First-principles data

Compound & Case & Method & Remark & Quadrupole coupling C_Q of ¹⁷O [MHz] \\
\hline
a-InGaZnO$_4$ at a low density of 5.53 g/cm³ & O atom (bonded to 2 Ga and 1 Zn; 2.72 Å from the defect) at an O vacancy (charge +2; the missing O was bonded to 1 In, 2 Ga and 1 Zn; nearest metals Ga at 2.1 Å, Ga at 2.2 Å, In at 2.5 Å, Zn at 2.8 Å and Ga at 3.7 Å) & HSE06 on r2SCAN geometries & such values missed their lab check; a learned potential made the glass & 5.27 \\